Calculated properties

Hg5SeTe4 in Cm, (010) surface, 9.1 Å film; PBEsol+D3 (remark: doubtful: the cells may differ in a second way, such as a distortion that only some of them made, so their differences needn't come from the stated change); IP: 5.10 eV
LiPF6 in No. 225, (110) face, 12.9 Å film; r²SCAN+D4; IP: 9.67 eV
SrSbO2Cl in No. 11, (010) face, 6.2 Å film; r²SCAN+rVV10; IP: 5.44 eV
ZrMg2O4 in No. 12, (010) face, 6.6 Å film; HISS+SOC; IP: 6.77 eV
InBi3Te6 in No. 36, (010) face, 7.6 Å film; r²SCAN; IP: 5.30 eV
InSbS in C2/m, sheet, 2 layers; r²SCAN+D4; IP: 5.44 eV
NaRhF6 in Fm-3m, (001) surface, 12.5 Å film; HSE; IP: 9.47 eV
Na3Ba3As2Bi, slab cut parallel to the (10-10) plane, about 7 Å thick (on the ordered crystal's own axes), with Sr for the outermost Ba; GGA-PBEsol; IP: 2.65 eV
K2CdSnS4 in I-42m, (001) surface, 6.7 Å film; TASK; IP: 6.44 eV
GaIn5Se3S3 in No. 8, 2D sheet, 2 layers; r²SCAN+D3(BJ) (remark: doubtful); IP: 6.04 eV
ThCr2Si2-type Ru2BaAs2 in No. 139, (101) face, 3.9 Å film; GGA-PBEsol; IP: 4.29 eV
CuCsSe in No. 63, (100) face, 10.9 Å film; r²SCAN; IP: 2.11 eV
MnNaCl3 in No. 148, (10-11) face, 10.8 Å film; DFT-LDA; IP: 5.39 eV
TiSe2, slab cut parallel to the (001) plane, about 8 Å thick, with S for the outermost Se; MGGAC; IP: 6.00 eV
VMnKF6 in No. 149, (11-20) face, 10.9 Å film; HISS; IP: 7.55 eV
Rb2TeO2F4, slab cut parallel to the (110) plane, about 10 Å thick ({10-10} on the underlying hexagonal axes); DFT-LDA; IP: 6.15 eV
LiSO3F in No. 12, 2D sheet, 1 layer; DFT-LDA; IP: 8.37 eV
ZnHg2STe2 in No. 119, (100) face, 4.3 Å film; r²SCAN+D3(BJ)-ATM; IP: 5.26 eV
Al2Se3 in Imm2, (110) surface, 7.3 Å film; r²SCAN; IP: 6.51 eV
SrSbAsO6 in No. 149, (11-20) face, 10.2 Å film; SCAN+rVV10; IP: 7.48 eV
K2RbI3 in No. 164, (11-20) face, 12.6 Å film; r²SCAN; IP: 5.51 eV
NaF3 in No. 166, (11-20) face, 5.6 Å film; r²SCAN; IP: 8.20 eV
GaInBSb3 in No. 44, (100) face, 4.1 Å film; sX-LDA (remark: doubtful: this k-mesh is coarse for a metal); IP: 4.74 eV
ordered Cs0.5Rb0.5LaO2 in No. 187, (11-20) face, 7.4 Å film; DFT-LDA; IP: 2.91 eV